We ran HSE on Hf-site Zr in monoclinic hafnium(IV) oxide (charge -1, spin 1/2, about C1 symmetry, nucleus: O with 3 Hf at 2.12 to 2.24 Å and 1 Zr at 2.25 Å, 2.25 Å from the atom with the most spin) (remark: the sign means little, as η is near 1) and found that its ¹⁷O quadrupole coupling constant is -0.47 MHz and its electric field gradient asymmetry parameter is 0.99.
When adsorbed C$_2$H$_5$ on the (110) surface of tungsten (1.14 nm² cell) is calculated with r2SCAN+rVV10//rev-vdW-DF2, the adsorbate formation energy averaged over the layer, 8.8 nm⁻², with chemical potentials set by CH$_4$(g) and H$_2$(g) is 1.32 eV.
When D019 Ir$_3$Mo ((11-20) top surface, current along [0001], single crystal with fully diffuse surfaces) is calculated with r2SCAN + a Boltzmann size-effect model (remark: not checked against measurements; its bulk resistivity comes from a calculation that missed its lab check), the ρ(295 K) of a square wire, w = h = 5 nm is 25.4 μΩ-cm, the ρ(295 K) of a square wire, w = h = 10 nm is 20.1 μΩ-cm and the ρ(295 K) of a square wire, w = h = 20 nm is 17.3 μΩ-cm.
When CHNH$_2$* decomposition to NH$_2$* + CH* on an Si-terminated IrSi(011) slab with axes labelled so that b < a < c is calculated with RPBE//rev-vdW-DF2 (remark: not checked against measurements), the reaction energy with each species adsorbed separately is 0.00 eV.
We ran rev-vdW-DF2 on a pentamolybdenum trisilicide(100) slab in I4/mcm (outer planes as cut: Mo2/Si2/Mo2/Mo2 at depths of 0.0/0.9/1.4/1.9 Å, axes: 9.7 × 9.7 × 4.9 Å) (remark: not checked against measurements) and found that its surface energy per unit area (at mid-range chemical potentials) is 3.17 J m⁻², its surface energy per unit area (Si-poor limit) is 3.16 J m⁻² and its surface energy per unit area (Si-rich limit) is 3.19 J m⁻².
We ran PBEsol on rescaled r2SCAN geometries on H$_\text{i}$ migration in AlTa$_2$C in P6$_3$/mmc (remark: not checked against measurements) and found that its E$_m$ (3D diffusion, without ZPE) is 2.56 eV and its ZPE-corrected 3D migration barrier (ZPE from r2SCAN) is 2.66 eV.
When wurtzite Al$_{0.75}$Sc$_{0.25}$N alloyed with Lu at 4.17% of the cation sites (stress-free, one quasi-random Al34Sc12Lu2N48 cell, single domain) is calculated with DFT-LDA (remark: not checked against measurements), the piezoelectric tensor component e$_{33}$ is 2.52 C m⁻², the piezoelectric tensor component e$_{31}$ is -0.78 C m⁻², the piezoelectric tensor component e$_{15}$ is -0.30 C m⁻² and the piezoelectric stress constant e$_{31}$,f of a clamped thin film is -2.35 C m⁻².
When the reaction Si-O + NH3 → Si-NH2 + H-O of one molecule with one Si-O bond in a-SiOCN (11 at.% H, Si$_{40}$O$_{40}$N$_{18}$C$_{10}$H$_{14}$ supercell) (at one 1.68 Å bond picked for a low transition state, with the attacked Si bonded to 2 O, 1 N and 1 C, and the leaving O to 2 Si at an angle of 153° to the bond) is calculated with PBE0-D3(BJ) on r2SCAN+rVV10 geometries (remark: barely checked against measurements; the glass is a bond-switching model; other bonds change too; probably about 0.2 eV too low, to judge by coupled cluster on molecules; the highest of 2 saddles; includes the molecule's move from another atom, where it may react more easily), the E$_{TS}$ − E(lowest state of the molecule beside the bond) is 0.87 eV.
We ran r2SCAN + harmonic transition-state theory on host-network oxygen near the interface of a-InGaZnO$_4$ covered by a-SiO$_2$ (model 2) (6.6 Å into the amorphous InGaZnO4 from interface 1, total charge +1, reaction: O-H → H on another O, sought towards the channel's middle) (remark: one path at one site in one model; only H's modes are counted; no tunnelling; not checked against measurements) and found that its hydrogen-to-deuterium isotope effect on the forward reaction rate at 125 °C is 3.4, its hydrogen-to-deuterium isotope effect on the forward reaction rate at 400 °C is 2.2, its k$_r$,H/k$_r$,D at 125 °C is 2.8 and its k$_r$,H/k$_r$,D at 400 °C is 1.9.
We ran r2SCAN ΔSCF on an O interstitial defect in gallium mononitride (charge -2, atom: N with 4 Ga at 1.88 to 2.02 Å, 2.5 Å from the defect) (remark: such values missed their lab check) and found that its ΔBE(N 1s) vs. defect-free bulk is -1.49 eV, its initial-state N 1s binding-energy shift with respect to the pristine crystal is -1.49 eV and its ΔE$_B$(N 1s) due to final-state effects (vs. the pristine host) is 0.00 eV.
We ran PBEsol ΔSCF on r2SCAN+rVV10 geometries on a C atom (bonded to 2 N, and to Cu of the surface) of intact adsorbed 1,3-dimethylimidazol-2-ylidene on clean Cu(111) (coverage 1.14 per nm²) (remark: not checked against measurements) and found that its core-level C 1s binding-energy shift (relative to C bonded to 2 N in gaseous IMe, after adding the adsorbate-free surface's work function) is 0.56 eV.
We ran HSE06 on r2SCAN geometries on an In atom (bonded to 5 O at 2.02 to 2.30 Å) (the lower in coupling of 2 such) in amorphous indium-zinc oxide (1:1 In:Zn) (defect-free, quenched sample 1) (remark: such values missed their lab check, which had only other elements; a learned potential made the glass; the sign means little, as η is near 1) and found that its C_Q(¹¹⁵In) is -314 MHz.
When Ru on Al's site in GaAl7N8 in Cm (an ordered alloy, on the 4b site with 4 N neighbours at a mean 1.89 Å) is calculated with r2SCAN with HSE06 band edges, the zero-phonon line for hole capture in charge state 0 is 2.88 eV, the relaxation energy for hole capture in charge state 0 is 0.72 eV, the average vibrational quantum for hole capture by a center of charge 0 is 78 meV, the Huang–Rhys factor S (lower bound, hole capture, q = 0) is 9.2, the classical barrier height E$_b$ for nonradiative h⁺ capture at q = 0 is 1.63 eV and the luminescence band width at 300 K for capture of a hole by the defect with charge 0 is 0.58 eV.
When N2O adsorbed on 4H-SiC(0001), with one H on each top Si atom (coverage 1.02 per nm², intact) is calculated with HSE06-D3//r2SCAN+rVV10 (remark: not checked against measurements; at best metastable, as a reacted form is lower in r2SCAN+rVV10), the adsorption energy E$_{ads}$ (negative = exothermic) is -0.16 eV.
We ran HSE06-D3(BJ)//r2SCAN+rVV10 on the reaction Ru(dmbd)(CO)3 → Ru(dmbd)(CO)2* + CO (Ru(dmbd)(CO)3 = tricarbonyl(2,3-dimethylbutadiene)ruthenium) on amorphous Si$_3$N$_4$ with 4.3 NH$_2$ and 4.3 NH per 100 Å² of surface (1.16 nm² cell) (remark: r2SCAN+rVV10 missed its lab check on barriers; its edge-sharing tetrahedra may be unusually reactive; one patch of a glass that a learned potential made; the slab has a lower form) and found that its reaction barrier from the adsorbed state is 1.92 eV and its energy of the transition state with respect to the separated reactants is 1.04 eV.
We ran harmonic transition-state theory on optB88-vdW//rev-vdW-DF2 on the reaction CH2NH* → CHNH* + H* on Si-terminated PtSi(011) (axes b < a < c) (remark: the same calculation in rev-vdW-DF2 missed its lab check on barriers) and found that its log10 of the rate constant of the forward reaction in s⁻¹ at 200 °C is 0.8, its log10 of the rate constant of the forward reaction in s⁻¹ at 300 °C is 2.8, its log10 of the rate constant of the forward reaction in s⁻¹ at 400 °C is 4.3, its log10 of the reverse reaction rate per site in s⁻¹ at unit coverages and 300 °C is 6.1 and its log10 of the probability of reaction per surface impingement from the gas at 300 °C is 0.0.
We ran PBEsol ΔSCF on r2SCAN+rVV10 geometries on a C atom (in C4H10AlO; bonded to 3 H and C; one of 2 alike) of the adsorbed product of the step O-H* + AlMe2(OiPr) → O-AlMe(OiPr)* + CH4 on (101) surface of α-cristobalite SiO$_2$ with a single-silanol density of 4.9 nm⁻² (coverage 0.61 per nm²) (remark: not checked against measurements; the product may have lower forms) and found that its carbon 1s core-electron binding energy shift (ΔCEBE) relative to C bonded to 3 H and one C in gaseous (CH3)2AlOCH(CH3)2 is -0.47 eV.
We ran PBEsol on HSE06 geometries on the model's only O atom bonded to two Ga and two In in the amorphous InGa3Zn2O8 in a stack of amorphous HfO2 on amorphous InGa3Zn2O8 (remark: atoms' shifts narrowly missed their lab check; one small model of the interface) and found that its initial-state contribution to the O 1s binding-energy shift, measured from the mean line inside amorphous InGa$_3$Zn$_2$O$_8$ is 0.00 eV.
When the conversion of [MoO$_2$F(OH)(H$_2$O)$_2$] to [MoO$_2$F$_2$(H$_2$O)$_2$] in water with uptake of HF and release of H$_2$O is calculated with PBE0-D3(BJ)/SMD//B3LYP-D4 with no outer waters (remark: not checked against measurements, and ωB97M-V/SMD's mean absolute error on binding constants is 8.1 log units), the common logarithm of the reaction equilibrium constant at 25 °C is 5.0.
We ran DD-PBE0 + transition-state theory with r2SCAN prefactors on interstitial H in a non-crystalline In-Ga-Zn mixed oxide (In:Ga:Zn = 2:3:1 by moles of metal) (174-atom sample no. 3) (remark: a learned potential made the glass; the activation energy is too high, to judge by measurements) and found that its log₁₀ D$_q$ (cm² s⁻¹), q = +1, at 100 °C is -17.2, its log₁₀ D$_q$ (cm² s⁻¹), q = +1, at 200 °C is -13.9, its log₁₀ D$_q$ (cm² s⁻¹), q = +1, at 300 °C is -11.7 and its log₁₀ D$_q$ (cm² s⁻¹), q = +1, at 400 °C is -10.2.
When SiBr$_2$CH$_3$(ads) → SiBrCH$_3$(ads) + Br(ads) on the Mo(110) surface is calculated with harmonic transition-state theory on r2SCAN+rVV10//rev-vdW-DF2 (remark: the same calculation in rev-vdW-DF2 missed its lab check on barriers; a reactant or product has no intact minimum; further bonds break past the saddle), the log10 of the rate constant of the forward reaction in s⁻¹ at 200 °C is 10.9, the log10 of the rate constant of the forward reaction in s⁻¹ at 300 °C is 11.2 and the log10 of the rate constant of the forward reaction in s⁻¹ at 400 °C is 11.3.
We ran PBEsol ΔSCF on r2SCAN+rVV10 geometries on a Cl atom (bonded to Ta) of intact adsorbed TaCl5 on clean RuAl(110) slab (coverage 1.00 per nm²) (remark: not checked against measurements; at best metastable, as a reacted form is lower; a charge-transfer final state, so the main line may lie higher) and found that its chemical shift ΔE$_b$ of the Cl 2p3/2 photoelectron line against TaCl$_5$ vapour (Cl on Ta, 2.27 Å from its non-hydrogen neighbour) once the substrate's work function before adsorption is added is -3.68 eV.
We ran r²SCAN on a Zn atom (bonded to 4 O; 3.94 Å from the defect) at an O vacancy holding two H (charge 0; as two H on metals; the missing O was bonded to 1 In, 1 Ga and 1 Zn; nearest metals Ga at 1.9 Å, Zn at 2.3 Å, In at 2.5 Å, Ga at 2.8 Å and Ga at 3.1 Å) in amorphous InGaZnO4 (remark: such values missed their lab check; a learned potential made the glass; includes a lasting rearrangement of the glass; the sign means little, as η is near 1) and found that its zinc-67 quadrupolar coupling C_Q is -16.1 MHz and its quadrupolar asymmetry parameter η$_Q$ is 0.96.
When the reaction CHC* → C2* + H* on Hf/N-terminated HfN(100) is calculated with optB88-vdW//rev-vdW-DF2 (remark: the same calculation in rev-vdW-DF2 missed its lab check; the program warned about an electronic state), the barrier height from the adsorbed reactant to the transition state is 1.52 eV.
We ran r2SCAN+rVV10 on one Kr atom in p-OSG (SiCOH) with 2 CH3 per 3 Si (cell composition Si$_{27}$C$_{18}$O$_{45}$H$_{54}$) (at one cell's bottleneck, centred 3.04 Å from the nearest atom of the undisturbed glass, closest contact Kr to H 3.08 Å, at the transition state) (remark: the glass is a bond-switching model; what the saddle joins is unconfirmed; a lower path may be missing; the top is approximate, as no saddle converged) and found that its highest harmonic normal-mode frequency of the gas species with the glass network fixed is 30 cm-1 and its 2nd highest harmonic frequency of the guest (host atoms fixed) is 30 cm-1.
When one Ir atom on free-standing pristine monolayer 1H-WSe2, at 4% biaxial tension (at the transition state for passing through) is calculated with r2SCAN+rVV10, the out-of-plane distance from the center plane of the sheet is 2.55 Å, the atoms-in-molecules (AIM) charge on Ir is -0.13 e, the Hirshfeld-partitioned spin magnetization on Ir is 0.65 μ_B, the net spin magnetization is 1 μ_B, the nearest-neighbor Ir–Se distance is 2.34 Å and the nearest-neighbor Ir–W distance is 2.58 Å.
When a system of two uncharged Cl atoms in free space (lowest electronic state found, head-on collision, by centre-of-mass energy) is calculated with scalar-relativistic CCSD(T) (remark: not checked against measurements; less sure, as one determinant describes the pair poorly), the r$_{min}$ at 3000 eV is 0.2783 Å.
We ran transition-state theory with Eckart tunneling on ωB97M-V//ωB97X-D3(BJ) on the gas-phase oxidative addition RhCl(CO) + NH3 → RhH(NH2)Cl(CO) (remark: this method missed its lab check on rates; needs a change of spin, so may be far slower; may be far slower at low pressure) and found that its common logarithm of the limiting high-pressure reaction probability per collision via the singlet route at 100 °C is -10.3, its common logarithm of the limiting high-pressure reaction probability per collision via the singlet route at 200 °C is -8.9, its common logarithm of the limiting high-pressure reaction probability per collision via the singlet route at 300 °C is -8.0 and its common logarithm of the limiting high-pressure reaction probability per collision via the singlet route at 400 °C is -7.3.
We ran rev-vdW-DF2 on the reaction SiClN(C(CH3)(NCH3))(CH3)* → SiN(C(CH3)(NCH3))(CH3)* + Cl* on Si-terminated NiSi2(111) (remark: not checked against measurements) and found that its reaction energy with each species adsorbed separately is -0.07 eV.
We ran LAK on r2SCAN geometries on an O atom (bonded to 2 In, 1 Ga and 1 Zn; 2.77 Å from the defect) at an O vacancy holding two H (charge +2; as one H on metal and a hydroxyl; the missing O was bonded to 3 In; nearest metals In at 2.0 Å, In at 2.2 Å, In at 2.2 Å, Ga at 3.0 Å and Zn at 3.1 Å) in amorphous In-Ga-Zn-O (In:Ga:Zn = 4:2:3) (remark: such values missed their lab check; a learned potential made the glass) and found that its ¹⁷O C_Q is -2.47 MHz.
When AlN in the wurtzite structure with 4.17% of its cations and 4.17% of its nitrogen atoms removed to form compensating vacancies (stress-free, Al46N46 cell) is calculated with GGA-PBEsol, the static dielectric tensor component ε$_{11}$ = ε$_{22}$ at constant strain (3 ∥ c) is 8.13 and the static dielectric constant along c at fixed strain is 10.54.
When a free-standing (112) film of 16 cation layers cut from tetragonal (P42/nmc) Hf0.5Zr0.5O2 (indexed on a 3.6 × 3.6 × 5.2 Å cell, Hf and Zr in alternate planes, bare) is calculated with one-shot HSE06 on r2SCAN+rVV10 orbitals and geometries (remark: not checked against measurements; it may have no barrier to the lower form; only metastable; the k-mesh can miss a band edge), the ionisation energy I (mean of top and bottom faces) is 7.28 eV, the mean of the top- and bottom-surface EAs is 1.96 eV and the theoretical E$_g$ (counting any surface states) is 5.32 eV.